Compound & Symmetry & Method & Average volume per atom [Å³/atom] \\
\hline
Co1 Ta1 & Cmcm, orthorhombic & LDA & 13.6 \\